CeLaCo₂Si₂ (space group P4mm)
functional: DFT (PBEsol)
largest spin moment on one atom: 0.473 μB

HfSnTe4 (space group P-4m2)
functional: DFT (PBE)
remark: doubtful: it includes the strain energy of another functional's geometry
formation energy: -0.24 eV per atom

HfNiGe (space group F-43m)
functional: PET-OMat-S (machine-learned potential)
bulk modulus: 142 GPa

27R-SiC (space group R3m), [1-100] axis strained uniaxially by -1.5%
functional: DFT (PBE)
energy relative to the unstrained cell: 3.477 meV/atom
uniaxial stress, positive in tension: -7.029 GPa

In₄GaAlN₆ (space group Cm)
functional: DFT (r2SCAN)
volume: 13.8 Å³ per atom

Sn₃Se₂O₄ (space group C2)
functional: DFT (PBE)
density: 4.134 g/cm³
mean distance to the nearest neighbour: 2.096 Å
lattice constant a: 6.118 Å
lattice constant b: 11.77 Å
lattice constant c: 6.451 Å
β of the conventional cell: 91.08 °

NaMnAs (space group P4/nmm), -2.4% biaxial strain in the (110) plane
functional: DFT (PBEsol)
strain normal to the (110) plane: 1.206 %

Cd₄Se₃S (space group P-43m), under biaxial strain of +0.5% in the (001) plane
functional: DFT (PBE)
energy relative to the unstrained cell: 0.093 meV/atom
mean in-plane stress, positive in tension: 0.208 GPa

I-AuBr, under biaxial strain of +2% in the (110) plane
functional: r2SCAN+D3(BJ)
remark: without LO-TO splitting
highest zone-center phonon frequency: 238 cm⁻¹

VFeP (space group F-43m)
functional: DFT (r2SCAN)
hole mass (harmonic mean over directions): 0.969 m_e

LuGaO3 (space group P63/mmc), +0.5% biaxial strain in the (0001) plane
functional: TPSS
remark: doubtful
volume: 12.0 Å³ per atom

NbWMo₂S₅Se₃, 2D slab
functional: DFT (PBE)
remark: doubtful
work function: 5.58 eV

PI₃ (space group R-3), [1-100] axis strained uniaxially by -1.5%
functional: rev-vdW-DF2
energy relative to the unstrained cell: 0.659 meV/atom
uniaxial stress, positive in tension: -0.364 GPa

BaSnHf₂O₆ (space group Pmm2)
functional: r2SCAN+rVV10
remark: doubtful
hole mass (harmonic mean over directions): 2.058 m_e

Ba4Nb2O9 (space group P63/m), +0.8% biaxial strain in the (0001) plane
functional: PBE0
calculated smallest direct gap: 5.941 eV

TaW₆ (space group I4/mmm)
functional: PET-MAD-S 1.6 (machine-learned potential)
remark: without LO-TO splitting
highest zone-center phonon frequency: 198 cm⁻¹